Calculated properties

According to DFT (PBEsol), MoWNbSe6 (P3m1) (remark: doubtful: it includes the strain energy of another functional's geometry) has a formation energy per atom of -0.69 eV/atom.
According to DFT (PBEsol), ZnHgCdSe3 (P3m1) has a formation energy per atom of -0.45 eV/atom.
According to SevenNet-0+D3(BJ) (machine-learned potential), Hf3ZrO8 (Cm) has a formation energy per atom of -3.51 eV/atom.
At the r2SCAN meta-GGA level, PbBe3S4 (P-43m) shows a formation energy per atom of -0.70 eV/atom.
At the N12 level, MoTaNb4Zr2Ge4 (I4mm) shows a formation energy per atom of -0.56 eV/atom.
According to MACE-MPA-0 (machine-learned potential), RuMo2Ti2 (I4/mmm) has a formation energy per atom of -0.41 eV/atom.
At the SevenNet-l3i5 (machine-learned potential) level, Zr2LaMg3 (P4/mmm) shows a formation energy per atom of 0.08 eV/atom.
At the SevenNet-0 (machine-learned potential) level, IrPtCo8 (P3m1) shows a formation energy per atom of 0.05 eV/atom.
At the r2SCAN meta-GGA level, B2 VRu (Pm-3m) (started as CsCl type) shows a formation energy per atom of -0.29 eV/atom.
According to MACE-MPA-0 (machine-learned potential), Cr7Te8 (C2/m) has a formation energy per atom of -0.14 eV/atom.
According to SCAN, ordered Ga0.25Sc0.25Al0.5N (I-4m2) (remark: doubtful: it includes the strain energy of another functional's geometry) has a formation energy per atom of -1.22 eV/atom.
According to GAM, CoLa2CaO6 (R-3) has a formation energy per atom of -2.14 eV/atom.
According to SevenNet-0 (machine-learned potential), AgPd2RhMg4 (R-3m) has a formation energy per atom of -0.57 eV/atom.
According to PET-OMat-S (machine-learned potential), Sn2InNi4Sb (Pmm2) has a formation energy per atom of -0.14 eV/atom.
At the mBEEF level, Sn2SrSb2 (R-3m) shows a formation energy per atom of -0.43 eV/atom.
According to PET-OMat-S (machine-learned potential), Mg3BeS4 (I-42m) has a formation energy per atom of -1.30 eV/atom.
According to MS0, Cu3Ag3P2S8 (P1) (remark: doubtful: it includes the strain energy of another functional's geometry) has a formation energy per atom of -0.21 eV/atom.
According to HSE06 hybrid DFT, Al6CuIr3 (P3m1) (remark: doubtful: it includes the strain energy of another functional's geometry) has a formation energy per atom of -0.81 eV/atom.
According to PET-OMat-S+D3(BJ) (machine-learned potential), Al2Sc2Y3N7 (I4/mmm) has a formation energy per atom of -1.61 eV/atom.
According to SevenNet-l3i5 (machine-learned potential), PbCaSeO6 (P312) has a formation energy per atom of -1.25 eV/atom.
At the HSE06 hybrid DFT level, ZnAlMn2 (P4/mmm) (remark: doubtful) shows a formation energy per atom of -0.09 eV/atom.
According to DFT (PBEsol), Hg2NBr (P6_3/mmc) has a formation energy per atom of 0.10 eV/atom. Measurements on Hg2NBr (phase not stated) find a formation enthalpy of 15 kcal/mol.
At the optB86b-vdW level, SnTi4C2Se (P-6m2) (remark: doubtful: it includes the strain energy of another functional's geometry) shows a formation energy per atom of -1.00 eV/atom.
At the MACE-MPA-0 (machine-learned potential) level, WPS5 (C2/c) shows a formation energy per atom of -0.16 eV/atom.
At the DFT (PBEsol) level, SnHfFeLiO6 (R3) (remark: not the ground state) shows a formation energy per atom of -2.16 eV/atom.
According to SevenNet-l3i5 (machine-learned potential), Al7As3Sb4 (R3m) has a formation energy per atom of -0.29 eV/atom.
At the revTPSS level, Ag6GeSO8 (I4_1/amd) (remark: doubtful: it includes the strain energy of another functional's geometry) shows a formation energy per atom of -0.66 eV/atom.
According to r2SCAN meta-GGA, Cr2Ru3Rh3Hg4 (Pmmm) (remark: doubtful: it includes the strain energy of another functional's geometry) has a formation energy per atom of 0.28 eV/atom.
At the HSE06 hybrid DFT level, SrCuSeF (P4/nmm) shows a formation energy per atom of -2.23 eV/atom.
According to DFT-LDA, Re3S5Se (P3m1) (remark: doubtful: it includes the strain energy of another functional's geometry) has a formation energy per atom of -0.38 eV/atom.
At the r2SCAN meta-GGA level, TlLa5Se4 (I4/m) shows a formation energy per atom of -1.93 eV/atom.
At the WC level, ordered Cd0.8Hg0.2S0.4Te0.6 (Cm) (remark: doubtful: it includes the strain energy of another functional's geometry) shows a formation energy per atom of -0.37 eV/atom.